DFT results

[r²SCAN ΔSCF on r²SCAN+rVV10 geometries] hydroxylated monoclinic ZrO2(-111), with 4.5 bridging OH per nm², Cl atom (in ClP; bonded to P; accepting an H bond from O) of reacted PCl3 (split into ClP (on O) and 2 × Cl (on Zr)), coverage 0.75 per nm² (remark: its lab check passed, but had no case like this; other products may be lower): binding energy E_b of the chlorine 2p3/2 level with respect to the vacuum level of the surface without adsorbates (calibrated to one measured line) = 203.42 eV